DFT results

## CrRbI₃ (C2/c)
DFT-HSE06 results
magnitude of the largest Cr magnetic moment within atomic spheres: 3.70 μB

## RhBiGeO₆ (P-31c)
DFT-HSE06 results
magnitude of the largest Rh magnetic moment within atomic spheres: 0.86 μB
magnitude of the largest O magnetic moment within atomic spheres: 0.10 μB